Ga5Al(BO3)6 (P-3) / DFT (r2SCAN) / bulk modulus 217 GPa